Computed values

compound  symmetry  system  method  remark  result  observed
monoclinic HfVSe4 (hafnium vanadium selenide)  P2/m, No. 10  nanosheet, 1 monolayer  PBE+D3(BJ)  -  avg. NN distance r_NN 2.559 angstrom; z_max − z_min of the atomic positions 3.252 angstrom; unit cell dimension a 3.537 angstrom; unit-cell parameter b 6.142 angstrom  -
(001)-oriented rock salt NbC surface  Fm-3m, No. 225  13.4 Å thick film  SevenNet-0 (machine-learned potential)  -  surface energy per unit area 1.5 J/m2  NbC (Fm-3m): mean surface energy 2.35 J/m²
chalcopyrite CuGaSe2  I-42d  (110) surface, 7.9 Å film  WC  -  valence band maximum below the vacuum level 5.2 eV  -
triclinic Sr4HfNb3O12 (strontium hafnium niobium oxide)  P-1, No. 2  -  SevenNet-0 (machine-learned potential)  -  incompressibility 158 GPa  -
GeSiN2O  P21  (100) surface, 9.6 Å film  MACE-MPA-0 (machine-learned potential)  -  surface energy per unit area 1.6 J/m2  -
orthorhombic MgCdZn2O4 (magnesium cadmium zinc oxide)  Amm2, No. 38  (010)-oriented surface, 4.0 Å thick film  MACE-MPA-0 (machine-learned potential)  -  surface energy per unit area 2.2 J/m2  -
TiSSe  -  neutral S vacancy in a sheet, 36-atom cell, from the pure elements  DFT-PBE  -  ΔE_f 1.8 eV  -
InGa2AlSb4  R3m  (11-20) surface, 11.0 Å film  DFT-PBE  -  valence band maximum below the vacuum level 4.5 eV  -
ZrTi2Se6 (zirconium titanium selenide)  -  nanosheet  GFN1-xTB (tight binding)  doubtful: the cell and its end members may not have kept one structure  mixing enthalpy ΔH_mix with respect to TiSe2 and ZrSe2 in the same 2D structure -77.26 meV atom⁻¹  -
orthorhombic FeB (iron boride)  Pnma, No. 62  (001)-oriented surface, 7.9 Å thick film  DFT-PBEsol  -  net magnetization 0.8 μB/atom  -
TiP-type ZrAs  P63/mmc  (11-20) surface, 3.8 Å film  DFT (LDA)  doubtful: it includes the strain energy of another functional's geometry  surface energy per unit area 1.4 J/m2  -
rhombohedral SiC  R3m, No. 160  P replacing Si, -1% (111) epitaxial strain, dopant fraction 1/16  DFT-PBE  doubtful  net spin magnetisation per cell 0.111 Bohr magnetons; maximum local spin moment 0.006 Bohr magnetons  -
monoclinic ordered Ge1.5Si1.5N4  Pm, No. 6  C replacing N (site 7 of 8), 1 of 16 replaced  DFT-PBE  -  substitution energy 2.9 eV  -
Ta2Mo2O11  R-3m  sheet, 1 layer  HSE06@PBE  -  theoretical minimum direct energy gap 4.476 eV  -
tetragonal Al2PN  P-4m2, No. 115  -  LAK  -  cell volume per atom 15 Å^3/atom  -
(11-20)-oriented trigonal ordered Ga0.5Al0.5Sb surface  P3m1, No. 156  4.4 Å thick film  DFT-PBE  -  surface energy per unit area 0.4 J/m2  -